Calculated properties

Formula & System & Functional & Remark & Result \\
\hline
amorphous InZnO_x (In/Zn = 5/1) & O atom (bonded to 3 In; 2.92 Å from the defect) at an O vacancy (charge +2; the missing O was bonded to 2 In and 2 Zn; nearest metals Zn at 2.3 Å, In at 2.4 Å, In at 2.4 Å, Zn at 2.7 Å and In at 3.8 Å) & LAK on r2SCAN geometries & such values missed their lab check; a learned potential made the glass; the sign means little, as η is near 1 & quadrupole coupling C_Q of ¹⁷O -4.38 MHz \\
amorphous 3:2:1 indium-gallium-zinc oxide & O atom (bonded to 2 In and 1 Ga; 2.75 Å from the defect) at interstitial H (charge -1; as a hydroxyl; nearest metals In at 2.6 Å, Zn at 2.6 Å, In at 2.7 Å, Ga at 2.8 Å and Ga at 3.0 Å) & HSE06 on r2SCAN geometries & such values missed their lab check; a learned potential made the glass; it may ionize in a larger cell; metals trap two of the electrons, and in HSE06 such forms are almost never as stable as charge +1 & quadrupole coupling C_Q of ¹⁷O 6.17 MHz \\
amorphous GaZnO_x (Ga/Zn = 1/1) & O atom (bonded to 2 Ga and 2 Zn at 1.86 to 2.48 Å), pristine structure from quench run 5 & r²SCAN & such values missed their lab check; a learned potential made the glass; the sign means little, as η is near 1 & quadrupole coupling C_Q of ¹⁷O 3.57 MHz; field-gradient asymmetry η 0.91 \\
amorphous InZnO_x (In/Zn = 1/3) & O atom (bonded to 4 Zn at 1.94 to 2.04 Å), pristine structure from quench run 7 & r²SCAN & such values missed their lab check; a learned potential made the glass & quadrupole coupling C_Q of ¹⁷O -1.63 MHz; field-gradient asymmetry η 0.85 \\
amorphous 2:2:1 indium-gallium-zinc oxide & O atom (bonded to 1 In and 2 Ga; 2.73 Å from the defect) at interstitial H (charge -1; as a hydroxyl; nearest metals In at 2.6 Å, Ga at 2.7 Å, In at 2.8 Å, Ga at 2.8 Å and In at 2.8 Å) & r²SCAN & such values missed their lab check; a learned potential made the glass; metals trap two of the electrons, and in HSE06 such forms are almost never as stable as charge +1; includes a lasting rearrangement of the glass & quadrupole coupling C_Q of ¹⁷O 5.63 MHz; field-gradient asymmetry η 0.49 \\
amorphous InGaZnO4 & O atom (bonded to 1 Ga and 2 Zn; 2.97 Å from the defect) at an O vacancy (charge +2; the missing O was bonded to 4 Zn; nearest metals Zn at 2.3 Å, Zn at 2.4 Å, Zn at 2.4 Å, Zn at 3.3 Å and Zn at 3.4 Å) & HSE06 on r2SCAN geometries & such values missed their lab check; a learned potential made the glass & quadrupole coupling C_Q of ¹⁷O 4.84 MHz \\
amorphous In-Ga-Zn oxide (In:Ga:Zn = 1:2:1) & O atom (bonded to 1 In and 2 Ga; 2.91 Å from the defect) at an O vacancy (charge 0; the missing O was bonded to 2 Ga and 1 Zn; nearest metals Ga at 1.6 Å, Ga at 1.9 Å, Zn at 2.6 Å, Ga at 3.0 Å and Ga at 3.1 Å) & HSE06 on r2SCAN geometries & such values missed their lab check; a learned potential made the glass & quadrupole coupling C_Q of ¹⁷O 4.21 MHz \\
amorphous 3:1:2 indium-gallium-zinc oxide & O atom (bonded to 3 Zn; to 1 Ga and 3 Zn without the defect; 3.31 Å from the defect) at interstitial H (charge -1; as a hydroxyl; nearest metals Ga at 2.3 Å, Zn at 2.6 Å, In at 2.7 Å, Ga at 2.8 Å and In at 2.8 Å) & LAK on r2SCAN geometries & such values missed their lab check; a learned potential made the glass; it may ionize in a larger cell; metals trap two of the electrons, and in HSE06 such forms are almost never as stable as charge +1 & quadrupole coupling C_Q of ¹⁷O -3.08 MHz \\
amorphous InZnO_x (In/Zn = 2/1) & O atom (bonded to 3 In and 1 Zn; 3.24 Å from the defect) at interstitial H (charge -1; as H on metal; nearest metals In at 1.9 Å, In at 2.0 Å, Zn at 2.9 Å, In at 3.1 Å and In at 3.1 Å) & LAK on r2SCAN geometries & such values missed their lab check; a learned potential made the glass; usually not the lowest form at this charge & quadrupole coupling C_Q of ¹⁷O 2.33 MHz \\
amorphous 4:1:1 indium-gallium-zinc oxide & O atom (bonded to 1 In, 1 Ga and 2 Zn; 3.61 Å from the defect) at interstitial H (charge +1; as a hydroxyl; nearest metals Zn at 2.4 Å, Zn at 2.5 Å, In at 2.6 Å, Ga at 2.6 Å and Ga at 2.8 Å) & r²SCAN & such values missed their lab check; a learned potential made the glass & quadrupole coupling C_Q of ¹⁷O -2.88 MHz; field-gradient asymmetry η 0.87 \\
amorphous 2:3:1 indium-gallium-zinc oxide & O atom (bonded to 1 In and 2 Ga; 3.51 Å from the defect) at interstitial H (charge +1; as a hydroxyl; nearest metals Ga at 2.3 Å, Ga at 2.5 Å, Ga at 2.5 Å, Ga at 2.9 Å and Zn at 3.0 Å) & r²SCAN & such values missed their lab check; a learned potential made the glass; includes a lasting rearrangement of the glass & quadrupole coupling C_Q of ¹⁷O 5.19 MHz; field-gradient asymmetry η 0.32 \\
amorphous 1:3:6 indium-gallium-zinc oxide & O atom (bonded to 2 Ga and 1 Zn; to 1 In, 2 Ga and 1 Zn without the defect; 3.20 Å from the defect) at an O vacancy with one H 2.4 Å away (charge -1; as H on metal; the missing O was bonded to 2 In, 1 Ga and 1 Zn; the metals nearest to the vacant site are In at 1.7 Å, Ga at 1.9 Å, Zn at 2.3 Å, In at 2.6 Å and Zn at 3.4 Å) & LAK on r2SCAN geometries & such values missed their lab check; a learned potential made the glass; it may ionize in a larger cell; metals trap two of the electrons, and in HSE06 such forms are almost never as stable as charge +1 & quadrupole coupling C_Q of ¹⁷O 4.07 MHz \\
amorphous 1:1:2 indium-gallium-zinc oxide & O atom (bonded to 1 Ga and 3 Zn; 3.78 Å from the defect) at interstitial H (charge -1; as a hydroxyl; nearest metals Zn at 2.5 Å, Zn at 2.5 Å, Zn at 2.7 Å, Ga at 2.8 Å and In at 3.1 Å) & r²SCAN & such values missed their lab check; a learned potential made the glass; it may ionize in a larger cell; metals trap two of the electrons, and in HSE06 such forms are almost never as stable as charge +1; includes a lasting rearrangement of the glass & quadrupole coupling C_Q of ¹⁷O -3.26 MHz; field-gradient asymmetry η 0.66 \\
amorphous In-Ga oxide (In:Ga = 1:5) & O atom (bonded to 3 Ga; 2.65 Å from the defect) at an O vacancy holding two H (charge 0; as two H on metals; the missing O was bonded to 3 Ga; nearest metals Ga at 1.9 Å, Ga at 1.9 Å, Ga at 2.1 Å, Ga at 3.1 Å and Ga at 3.6 Å) & LAK on r2SCAN geometries & such values missed their lab check; a learned potential made the glass & quadrupole coupling C_Q of ¹⁷O 5.18 MHz \\
amorphous GaZnO_x (Ga/Zn = 1/5) & O atom (bonded to 1 Ga and 3 Zn at 1.94 to 2.14 Å), pristine structure from quench run 6 & HSE06 on r2SCAN geometries & such values missed their lab check; a learned potential made the glass & quadrupole coupling C_Q of ¹⁷O 2.26 MHz \\
amorphous InGaO_x (In/Ga = 2/1) & O atom (bonded to 4 In at 2.07 to 2.32 Å), pristine structure from quench run 4 & r²SCAN & such values missed their lab check; a learned potential made the glass & quadrupole coupling C_Q of ¹⁷O -2.57 MHz; field-gradient asymmetry η 0.50 \\
amorphous In-Ga-Zn oxide (In:Ga:Zn = 3:1:1) & O atom (bonded to 4 In at 2.11 to 2.61 Å), defect-free, quenched sample 7 & HSE06 on r2SCAN geometries & such values missed their lab check; a learned potential made the glass & quadrupole coupling C_Q of ¹⁷O 4.13 MHz \\
amorphous InZnO_x (In/Zn = 1/5) & O atom (bonded to 3 In and 1 Zn; 3.55 Å from the defect) at an O vacancy (charge 0; the missing O was bonded to 1 In and 3 Zn; nearest metals Zn at 1.7 Å, In at 1.8 Å, Zn at 2.1 Å, Zn at 2.2 Å and Zn at 3.2 Å) & LAK on r2SCAN geometries & such values missed their lab check; a learned potential made the glass; includes a lasting rearrangement of the glass & quadrupole coupling C_Q of ¹⁷O 1.98 MHz \\
amorphous form of Ga$_2$O$_3$ & O atom (bonded to 3 Ga; 2.28 Å from the defect) at interstitial H (charge -1; as H on metal; nearest metals Ga at 1.6 Å, Ga at 1.8 Å, Ga at 2.8 Å, Ga at 2.8 Å and Ga at 3.0 Å) & LAK on r2SCAN geometries & such values missed their lab check; a learned potential made the glass; usually not the lowest form at this charge; includes a lasting rearrangement of the glass & quadrupole coupling C_Q of ¹⁷O 3.84 MHz \\
amorphous GaZnO_x (Ga/Zn = 2/1) & O atom (bonded to 2 Ga and 1 Zn at 1.83 to 1.95 Å) (the highest in coupling of 4 such), pristine structure from quench run 6 & r²SCAN & such values missed their lab check; a learned potential made the glass & quadrupole coupling C_Q of ¹⁷O 5.56 MHz; field-gradient asymmetry η 0.21 \\
amorphous 5:1:3 indium-gallium-zinc oxide & O atom (bonded to 1 In, 1 Ga and 1 Zn; 3.88 Å from the defect) at interstitial H (charge +1; as a hydroxyl; nearest metals Zn at 2.6 Å, In at 2.6 Å, In at 2.7 Å, In at 2.7 Å and In at 2.8 Å) & LAK on r2SCAN geometries & such values missed their lab check; a learned potential made the glass & quadrupole coupling C_Q of ¹⁷O 4.09 MHz \\
amorphous InGaO_x (In/Ga = 1/2) & O atom (bonded to 2 In and 1 Ga; 3.13 Å from the defect) at interstitial H (charge -1; as H on metal; nearest metals In at 1.9 Å, In at 2.0 Å, Ga at 3.2 Å, Ga at 3.2 Å and In at 3.5 Å) & HSE06 on r2SCAN geometries & such values missed their lab check; a learned potential made the glass; usually not the lowest form at this charge; includes a lasting rearrangement of the glass & quadrupole coupling C_Q of ¹⁷O 5.94 MHz \\
amorphous In-Ga-Zn oxide (In:Ga:Zn = 1:4:1) & O atom (bonded to 2 Ga and 1 Zn; to 2 Ga and 2 Zn without the defect; 3.04 Å from the defect) at an O vacancy holding one H (charge -1; as H on metal; the missing O was bonded to 1 In, 1 Ga and 1 Zn; nearest metals Zn at 2.2 Å, Ga at 2.2 Å, In at 2.5 Å, Ga at 2.8 Å and Zn at 3.1 Å) & r²SCAN & such values missed their lab check; a learned potential made the glass; it may ionize in a larger cell; metals trap two of the electrons, and in HSE06 such forms are almost never as stable as charge +1 & quadrupole coupling C_Q of ¹⁷O 5.53 MHz; field-gradient asymmetry η 0.07 \\
amorphous Ga-Zn oxide (Ga:Zn = 5:1) & O atom (bonded to 2 Ga and 1 Zn; 2.72 Å from the defect) at interstitial H (charge -1; as H on metal; nearest metals Ga at 1.5 Å, Zn at 2.1 Å, Ga at 2.5 Å, Ga at 2.8 Å and Ga at 2.9 Å) & LAK on r2SCAN geometries & such values missed their lab check; a learned potential made the glass; usually not the lowest form at this charge & quadrupole coupling C_Q of ¹⁷O 5.05 MHz \\